Relaxed structures from a DFT study of Co on Al's site at the threading edge (a-type) dislocation in AlN (P63mc)

They can include metastable forms and reference structures, such as a clean host or a free molecule. Learned potentials proposed many of the starting structures, and made any amorphous part.

The defect in the dipole's cell (Al339CoN340, net moment 2 μB), relaxed in r2SCAN:
680
Lattice="26.4386 0 -0.0002 1.6211 26.9622 -0.0001 0 0 9.9566" pbc="T T T"
N 8.98 9.06 1.821
N 22.187 16.251 1.842
N 20.897 19.122 1.781
N 23.474 19.115 1.782
N 18.923 0.2 1.899
N 22.188 0.174 1.899
N 15.627 0.338 1.901
N 25.481 0.261 1.899
N 2.37 0.424 1.898
N 12.302 0.537 1.901
N 5.698 0.59 1.899
N 8.999 0.649 1.901
N 20.57 2.83 1.895
N 23.808 2.844 1.895
N 0.641 2.941 1.897
N 17.327 2.901 1.897
N 3.959 3.105 1.898
N 14.038 3.057 1.899
N 7.325 3.303 1.902
N 10.683 3.278 1.902
N 19.008 5.522 1.892
N 22.189 5.489 1.891
N 25.38 5.534 1.892
N 15.805 5.633 1.897
N 2.167 5.658 1.898
N 12.531 5.839 1.906
N 5.464 5.873 1.906
N 8.982 6.245 1.931
N 20.659 8.193 1.882
N 23.724 8.195 1.882
N 17.614 8.285 1.883
N 26.776 8.293 1.883
N 3.332 8.48 1.88
N 14.625 8.462 1.881
N 11.75 8.733 1.858
N 6.203 8.765 1.856
N 22.19 10.89 1.873
N 19.209 10.958 1.875
N 25.173 10.958 1.874
N 1.677 11.148 1.877
N 16.269 11.141 1.878
N 4.582 11.39 1.872
N 13.366 11.373 1.873
N 7.482 11.627 1.858
N 10.476 11.619 1.859
N 20.715 13.616 1.863
N 23.662 13.613 1.862
N 17.807 13.821 1.874
N 26.573 13.817 1.873
N 3.047 14.047 1.876
N 14.896 14.042 1.877
N 5.979 14.248 1.871
N 11.971 14.243 1.872
N 8.977 14.315 1.87
N 19.334 16.486 1.867
N 25.04 16.475 1.866
N 1.506 16.709 1.876
N 16.432 16.717 1.877
N 4.456 16.893 1.877
N 13.487 16.896 1.878
N 7.462 16.989 1.877
N 10.487 16.99 1.877
N 18.072 19.373 1.878
N 26.296 19.355 1.877
N 2.835 19.524 1.881
N 15.099 19.54 1.882
N 5.889 19.635 1.883
N 12.055 19.645 1.883
N 8.975 19.678 1.883
N 20.357 21.843 1.861
N 23.987 21.825 1.86
N 27.333 22.05 1.897
N 17.024 22.086 1.899
N 4.159 22.212 1.893
N 13.778 22.245 1.894
N 7.376 22.306 1.891
N 10.575 22.319 1.892
N 22.172 24.455 1.904
N 25.495 24.532 1.905
N 18.85 24.575 1.906
N 2.402 24.719 1.897
N 15.516 24.788 1.899
N 5.708 24.876 1.896
N 12.234 24.928 1.897
N 8.978 24.957 1.896
Co 22.185 20.643 1.989
Al 22.183 17.986 2.445
Al 18.937 2.009 2.475
Al 22.19 1.981 2.475
Al 15.656 2.145 2.475
Al 25.46 2.062 2.475
Al 2.33 2.218 2.476
Al 12.33 2.346 2.476
Al 5.67 2.395 2.476
Al 9 2.466 2.476
Al 20.591 4.629 2.476
Al 23.793 4.642 2.477
Al 0.579 4.736 2.478
Al 17.383 4.7 2.477
Al 3.854 4.895 2.48
Al 14.133 4.853 2.48
Al 7.224 5.1 2.497
Al 10.793 5.069 2.503
Al 19.106 7.318 2.48
Al 22.191 7.284 2.478
Al 25.282 7.33 2.48
Al 1.907 7.45 2.482
Al 16.051 7.429 2.482
Al 4.9 7.638 2.484
Al 13.061 7.611 2.484
Al 7.715 7.942 2.493
Al 10.226 7.916 2.49
Al 20.681 9.983 2.477
Al 23.7 9.985 2.477
Al 17.685 10.081 2.479
Al 26.701 10.088 2.479
Al 3.212 10.28 2.477
Al 14.739 10.264 2.477
Al 6.111 10.539 2.474
Al 11.838 10.515 2.474
Al 8.977 10.76 2.472
Al 19.209 12.741 2.475
Al 22.188 12.668 2.473
Al 25.169 12.741 2.475
Al 1.66 12.945 2.475
Al 16.284 12.941 2.475
Al 4.573 13.177 2.475
Al 13.373 13.165 2.475
Al 7.493 13.379 2.477
Al 10.458 13.372 2.477
Al 20.703 15.379 2.47
Al 23.668 15.375 2.47
Al 17.812 15.614 2.473
Al 26.564 15.608 2.473
Al 3.036 15.839 2.476
Al 14.905 15.838 2.476
Al 5.983 16.023 2.478
Al 11.964 16.019 2.478
Al 8.975 16.086 2.478
Al 19.414 18.27 2.474
Al 24.955 18.255 2.473
Al 1.402 18.501 2.476
Al 16.53 18.512 2.477
Al 4.393 18.678 2.476
Al 13.548 18.683 2.477
Al 7.442 18.771 2.476
Al 10.506 18.772 2.476
Al 18.61 21.113 2.455
Al 25.741 21.09 2.453
Al 2.581 21.296 2.469
Al 15.347 21.317 2.469
Al 5.794 21.418 2.472
Al 12.153 21.429 2.473
Al 8.977 21.463 2.473
Al 20.496 23.634 2.467
Al 23.842 23.615 2.467
Al 27.217 23.833 2.471
Al 17.131 23.875 2.472
Al 4.091 23.998 2.473
Al 13.842 24.036 2.473
Al 7.359 24.096 2.474
Al 10.597 24.111 2.474
Al 22.172 26.281 2.472
Al 25.469 26.344 2.473
Al 18.875 26.39 2.473
Al 2.36 26.511 2.474
Al 15.549 26.59 2.474
Al 5.685 26.672 2.474
Al 12.25 26.731 2.474
Al 8.979 26.759 2.474
N 7.685 7.847 4.344
N 10.259 7.829 4.344
N 8.976 10.73 4.33
N 23.679 15.348 4.343
N 20.691 15.352 4.343
N 22.183 17.94 4.295
N 19.422 18.236 4.348
N 24.948 18.218 4.345
N 18.935 2.029 4.386
N 22.191 2.002 4.385
N 25.462 2.088 4.385
N 2.332 2.248 4.386
N 15.653 2.169 4.388
N 5.673 2.423 4.391
N 12.323 2.373 4.392
N 8.999 2.49 4.392
N 20.592 4.641 4.38
N 17.387 4.713 4.383
N 23.792 4.657 4.38
N 0.576 4.753 4.382
N 3.849 4.917 4.387
N 14.136 4.872 4.387
N 7.236 5.129 4.395
N 10.771 5.105 4.394
N 19.11 7.316 4.372
N 22.192 7.285 4.372
N 25.277 7.329 4.371
N 1.892 7.442 4.37
N 16.065 7.418 4.371
N 4.867 7.612 4.364
N 13.092 7.585 4.365
N 20.678 9.973 4.365
N 23.703 9.976 4.365
N 17.679 10.064 4.366
N 26.707 10.073 4.366
N 14.733 10.242 4.367
N 3.217 10.259 4.366
N 6.115 10.51 4.355
N 11.834 10.486 4.356
N 19.196 12.721 4.36
N 22.188 12.652 4.357
N 25.182 12.722 4.359
N 1.675 12.922 4.364
N 16.269 12.917 4.365
N 13.359 13.142 4.364
N 4.587 13.156 4.363
N 7.5 13.359 4.353
N 10.449 13.352 4.354
N 17.799 15.588 4.36
N 26.577 15.583 4.358
N 3.046 15.821 4.367
N 14.895 15.818 4.367
N 5.99 16.009 4.364
N 11.956 16.005 4.365
N 8.974 16.075 4.363
N 1.393 18.486 4.369
N 16.539 18.495 4.37
N 4.39 18.672 4.372
N 13.551 18.675 4.373
N 7.442 18.769 4.372
N 10.507 18.769 4.372
N 18.634 21.119 4.396
N 25.714 21.097 4.396
N 2.568 21.307 4.387
N 15.36 21.324 4.387
N 5.79 21.429 4.382
N 12.158 21.438 4.382
N 8.978 21.473 4.38
N 23.845 23.648 4.391
N 20.491 23.666 4.392
N 17.13 23.899 4.389
N 27.216 23.86 4.387
N 4.091 24.023 4.386
N 7.36 24.117 4.384
N 10.598 24.129 4.384
N 13.842 24.056 4.386
N 22.171 26.304 4.391
N 18.869 26.417 4.389
N 25.472 26.372 4.388
N 2.363 26.542 4.387
N 15.544 26.617 4.389
N 5.688 26.701 4.388
N 8.98 26.783 4.388
N 12.248 26.755 4.388
Al 12.542 5.846 4.941
Al 5.449 5.881 4.939
Al 8.977 6.302 4.862
Al 8.978 9 4.942
Al 22.186 16.226 4.948
N 22.179 20.737 4.906
Al 18.92 0.225 4.963
Al 22.191 0.2 4.963
Al 25.486 0.292 4.963
Al 15.621 0.366 4.962
Al 2.373 0.455 4.963
Al 5.7 0.615 4.962
Al 12.297 0.562 4.962
Al 8.998 0.67 4.961
Al 20.571 2.849 4.963
Al 17.326 2.922 4.962
Al 23.81 2.866 4.962
Al 0.642 2.967 4.961
Al 3.958 3.132 4.96
Al 14.036 3.081 4.959
Al 7.325 3.328 4.954
Al 10.681 3.305 4.953
Al 19.013 5.531 4.961
Al 22.19 5.499 4.962
Al 25.376 5.546 4.96
Al 15.815 5.642 4.957
Al 2.156 5.669 4.956
Al 20.659 8.19 4.964
Al 23.723 8.193 4.964
Al 17.617 8.277 4.965
Al 26.773 8.287 4.964
Al 14.631 8.445 4.965
Al 3.326 8.465 4.965
Al 6.207 8.728 4.956
Al 11.746 8.698 4.956
Al 19.202 10.943 4.966
Al 22.19 10.88 4.965
Al 25.18 10.945 4.965
Al 1.688 11.128 4.965
Al 16.259 11.12 4.965
Al 13.354 11.349 4.963
Al 4.594 11.366 4.963
Al 7.492 11.598 4.962
Al 10.464 11.589 4.961
Al 20.708 13.596 4.964
Al 23.668 13.594 4.964
Al 17.791 13.796 4.963
Al 26.588 13.793 4.963
Al 3.062 14.024 4.965
Al 14.881 14.019 4.965
Al 5.992 14.228 4.965
Al 11.957 14.222 4.965
Al 8.976 14.299 4.964
Al 19.325 16.448 4.961
Al 25.049 16.436 4.961
Al 1.512 16.688 4.968
Al 16.425 16.695 4.968
Al 4.462 16.878 4.968
Al 13.48 16.88 4.969
Al 7.464 16.98 4.967
Al 10.484 16.98 4.967
Al 23.44 19.046 5.013
Al 20.935 19.059 5.013
Al 26.266 19.333 4.973
Al 18.101 19.35 4.974
Al 2.821 19.515 4.972
Al 15.113 19.53 4.972
Al 5.885 19.634 4.969
Al 12.06 19.642 4.969
Al 8.975 19.678 4.968
Al 20.386 21.883 5.031
Al 23.951 21.865 5.029
Al 17.033 22.104 4.971
Al 27.322 22.071 4.971
Al 4.154 22.229 4.967
Al 7.376 22.32 4.966
Al 10.576 22.331 4.966
Al 13.783 22.258 4.967
Al 22.171 24.485 4.966
Al 18.84 24.606 4.965
Al 25.503 24.566 4.965
Al 2.404 24.748 4.966
Al 15.513 24.812 4.965
Al 5.71 24.901 4.965
Al 12.233 24.947 4.964
Al 8.979 24.977 4.964
N 11.75 8.733 6.837
N 6.203 8.765 6.834
N 8.98 9.06 6.8
N 4.583 11.389 6.85
N 7.482 11.627 6.836
N 10.476 11.619 6.837
N 20.714 13.609 6.841
N 23.663 13.606 6.84
N 5.98 14.248 6.85
N 8.977 14.315 6.848
N 22.187 16.229 6.806
N 19.323 16.463 6.841
N 25.052 16.451 6.84
N 18.922 0.203 6.878
N 22.189 0.177 6.877
N 15.624 0.343 6.878
N 25.484 0.267 6.877
N 2.371 0.425 6.876
N 12.301 0.538 6.879
N 5.698 0.59 6.878
N 8.999 0.65 6.879
N 20.57 2.831 6.873
N 23.809 2.845 6.873
N 0.642 2.943 6.875
N 17.327 2.902 6.875
N 3.96 3.106 6.877
N 14.037 3.058 6.878
N 7.325 3.303 6.88
N 10.682 3.278 6.88
N 19.008 5.522 6.871
N 22.19 5.489 6.869
N 25.38 5.534 6.871
N 15.805 5.634 6.876
N 2.167 5.658 6.876
N 12.53 5.839 6.884
N 5.464 5.873 6.884
N 8.982 6.245 6.91
N 20.658 8.192 6.86
N 23.724 8.194 6.86
N 17.613 8.284 6.861
N 26.777 8.292 6.861
N 3.333 8.48 6.858
N 14.624 8.461 6.859
N 22.19 10.888 6.851
N 19.208 10.955 6.853
N 25.174 10.956 6.852
N 1.679 11.145 6.855
N 16.268 11.139 6.856
N 13.366 11.372 6.851
N 17.803 13.814 6.852
N 26.577 13.81 6.851
N 3.048 14.046 6.854
N 14.895 14.041 6.855
N 11.97 14.243 6.85
N 1.508 16.707 6.856
N 16.429 16.715 6.857
N 4.458 16.893 6.856
N 13.486 16.896 6.856
N 7.462 16.989 6.855
N 10.487 16.99 6.855
N 20.885 19.097 6.859
N 23.489 19.088 6.857
N 18.063 19.371 6.852
N 26.305 19.352 6.85
N 2.839 19.524 6.859
N 15.095 19.541 6.86
N 5.891 19.635 6.861
N 12.054 19.645 6.861
N 8.975 19.678 6.861
N 24.003 21.848 6.915
N 20.34 21.865 6.914
N 17.018 22.088 6.877
N 27.338 22.052 6.876
N 4.16 22.213 6.871
N 13.777 22.246 6.872
N 7.377 22.306 6.869
N 10.574 22.319 6.87
N 22.171 24.46 6.882
N 25.506 24.549 6.879
N 18.84 24.591 6.88
N 2.404 24.721 6.876
N 15.514 24.79 6.878
N 5.709 24.877 6.874
N 12.233 24.929 6.875
N 8.978 24.958 6.874
Al 22.186 20.653 7.077
Al 20.701 15.371 7.446
Al 23.671 15.367 7.446
Al 22.184 17.952 7.433
Al 19.397 18.244 7.445
Al 24.972 18.228 7.445
Al 18.605 21.113 7.433
Al 25.745 21.089 7.433
Al 2.582 21.297 7.446
Al 15.345 21.317 7.447
Al 23.861 23.639 7.448
Al 20.476 23.657 7.448
Al 27.218 23.836 7.449
Al 17.13 23.878 7.449
Al 22.172 26.284 7.45
Al 18.936 2.011 7.453
Al 22.19 1.984 7.453
Al 15.655 2.147 7.454
Al 25.462 2.065 7.454
Al 2.33 2.219 7.454
Al 12.33 2.347 7.455
Al 5.67 2.395 7.454
Al 9 2.467 7.454
Al 20.591 4.63 7.455
Al 23.793 4.643 7.455
Al 0.58 4.737 7.456
Al 17.383 4.701 7.456
Al 3.854 4.895 7.458
Al 14.132 4.854 7.458
Al 7.224 5.1 7.475
Al 10.792 5.07 7.481
Al 19.105 7.318 7.458
Al 22.191 7.284 7.457
Al 25.282 7.329 7.458
Al 1.908 7.45 7.461
Al 16.051 7.429 7.46
Al 4.9 7.638 7.462
Al 13.061 7.611 7.463
Al 7.715 7.942 7.471
Al 10.226 7.916 7.468
Al 20.68 9.981 7.455
Al 23.701 9.983 7.455
Al 17.684 10.079 7.457
Al 26.702 10.086 7.457
Al 3.213 10.278 7.456
Al 14.737 10.263 7.456
Al 6.112 10.539 7.452
Al 11.838 10.515 7.452
Al 8.977 10.76 7.45
Al 19.207 12.737 7.453
Al 22.188 12.664 7.451
Al 25.172 12.737 7.453
Al 1.663 12.941 7.454
Al 16.281 12.937 7.454
Al 4.574 13.177 7.454
Al 13.372 13.164 7.454
Al 7.494 13.379 7.456
Al 10.458 13.372 7.455
Al 17.806 15.604 7.453
Al 26.571 15.598 7.452
Al 3.038 15.839 7.454
Al 14.903 15.837 7.455
Al 5.984 16.023 7.456
Al 11.963 16.019 7.456
Al 8.975 16.086 7.456
Al 1.406 18.502 7.455
Al 16.526 18.513 7.455
Al 4.395 18.678 7.454
Al 13.546 18.683 7.455
Al 7.443 18.771 7.454
Al 10.506 18.772 7.454
Al 5.794 21.418 7.45
Al 12.152 21.429 7.451
Al 8.977 21.463 7.452
Al 4.092 23.998 7.451
Al 13.841 24.037 7.451
Al 7.359 24.096 7.452
Al 10.597 24.111 7.452
Al 18.87 26.398 7.451
Al 25.474 26.352 7.451
Al 2.361 26.513 7.453
Al 15.548 26.591 7.452
Al 5.685 26.672 7.452
Al 12.25 26.731 7.452
Al 8.979 26.759 7.452
N 19.11 7.315 9.35
N 22.192 7.284 9.35
N 25.277 7.329 9.349
N 1.893 7.441 9.348
N 16.065 7.418 9.349
N 4.868 7.612 9.342
N 13.092 7.585 9.343
N 7.685 7.847 9.322
N 10.259 7.829 9.322
N 20.678 9.971 9.343
N 23.703 9.974 9.343
N 17.678 10.063 9.345
N 26.707 10.072 9.344
N 14.733 10.241 9.345
N 3.218 10.258 9.344
N 6.115 10.51 9.333
N 11.834 10.486 9.335
N 8.976 10.73 9.308
N 22.188 12.648 9.335
N 19.194 12.717 9.338
N 25.184 12.717 9.337
N 1.676 12.92 9.343
N 16.268 12.915 9.344
N 13.358 13.142 9.342
N 4.587 13.155 9.341
N 7.501 13.359 9.332
N 10.449 13.352 9.332
N 20.688 15.342 9.324
N 23.682 15.338 9.323
N 17.797 15.584 9.341
N 26.58 15.578 9.34
N 3.047 15.82 9.345
N 14.894 15.817 9.346
N 5.99 16.009 9.343
N 11.955 16.005 9.343
N 8.974 16.075 9.341
N 22.183 17.889 9.274
N 19.399 18.217 9.32
N 24.97 18.199 9.319
N 1.397 18.486 9.349
N 16.534 18.495 9.35
N 18.935 2.03 9.365
N 22.191 2.003 9.364
N 25.463 2.089 9.364
N 2.332 2.248 9.365
N 15.652 2.17 9.367
N 5.673 2.423 9.37
N 12.323 2.373 9.37
N 8.999 2.49 9.37
N 20.592 4.641 9.359
N 17.387 4.714 9.361
N 23.793 4.657 9.358
N 0.576 4.754 9.36
N 3.849 4.916 9.365
N 14.136 4.872 9.366
N 7.235 5.129 9.373
N 10.771 5.105 9.373
N 4.391 18.672 9.351
N 13.549 18.674 9.351
N 7.442 18.769 9.35
N 10.506 18.769 9.35
N 18.622 21.111 9.37
N 25.725 21.088 9.37
N 2.57 21.307 9.365
N 15.357 21.324 9.365
N 5.79 21.429 9.36
N 12.157 21.438 9.36
N 8.978 21.473 9.359
N 20.486 23.688 9.37
N 23.849 23.669 9.369
N 17.132 23.899 9.368
N 27.214 23.86 9.367
N 4.092 24.023 9.364
N 7.36 24.117 9.363
N 10.598 24.129 9.362
N 13.842 24.057 9.364
N 22.171 26.309 9.369
N 18.867 26.42 9.37
N 25.474 26.375 9.368
N 2.363 26.543 9.365
N 15.543 26.617 9.368
N 5.688 26.701 9.366
N 8.98 26.783 9.366
N 12.248 26.755 9.367
N 22.183 20.711 9.451
Al 8.977 6.301 9.841
Al 18.919 0.226 9.941
Al 22.191 0.201 9.941
Al 25.486 0.293 9.942
Al 15.621 0.367 9.941
Al 2.373 0.455 9.942
Al 5.7 0.615 9.94
Al 12.297 0.562 9.94
Al 8.998 0.67 9.939
Al 20.571 2.849 9.941
Al 17.326 2.922 9.94
Al 23.81 2.866 9.941
Al 0.642 2.967 9.94
Al 3.958 3.132 9.938
Al 14.036 3.081 9.938
Al 7.325 3.328 9.932
Al 10.681 3.305 9.932
Al 19.013 5.531 9.94
Al 22.19 5.499 9.94
Al 25.376 5.546 9.939
Al 15.815 5.642 9.936
Al 2.156 5.669 9.935
Al 12.542 5.846 9.919
Al 5.449 5.881 9.918
Al 20.659 8.189 9.943
Al 23.724 8.192 9.942
Al 17.616 8.276 9.943
Al 26.774 8.286 9.943
Al 14.631 8.445 9.943
Al 3.326 8.465 9.943
Al 6.207 8.728 9.934
Al 11.746 8.698 9.935
Al 8.978 9 9.921
Al 19.201 10.941 9.944
Al 22.19 10.877 9.943
Al 25.181 10.942 9.944
Al 1.688 11.127 9.943
Al 16.259 11.12 9.943
Al 13.354 11.348 9.942
Al 4.595 11.366 9.942
Al 7.492 11.598 9.94
Al 10.464 11.589 9.94
Al 20.706 13.59 9.942
Al 23.67 13.587 9.942
Al 17.791 13.793 9.942
Al 26.589 13.79 9.942
Al 3.063 14.024 9.943
Al 14.88 14.019 9.943
Al 5.992 14.228 9.944
Al 11.957 14.222 9.944
Al 8.976 14.299 9.942
Al 22.186 16.203 9.94
Al 19.325 16.444 9.939
Al 25.05 16.431 9.939
Al 1.513 16.688 9.944
Al 16.424 16.694 9.944
Al 4.463 16.878 9.947
Al 13.48 16.88 9.947
Al 7.464 16.98 9.946
Al 10.484 16.98 9.946
Al 23.439 19.045 9.874
Al 20.936 19.057 9.874
Al 5.886 19.634 9.948
Al 12.059 19.642 9.948
Al 8.975 19.678 9.947
Al 20.375 21.882 9.924
Al 23.958 21.862 9.918
Al 17.03 22.103 9.947
Al 27.324 22.07 9.947
Al 4.155 22.229 9.946
Al 7.376 22.32 9.945
Al 10.576 22.331 9.944
Al 13.782 22.258 9.945
Al 22.171 24.491 9.943
Al 18.84 24.61 9.946
Al 25.503 24.569 9.946
Al 2.404 24.748 9.944
Al 15.513 24.812 9.943
Al 5.71 24.901 9.943
Al 12.233 24.948 9.942
Al 8.979 24.977 9.942
Al 18.098 19.345 9.953
Al 26.268 19.327 9.952
Al 2.823 19.516 9.95
Al 15.111 19.53 9.95
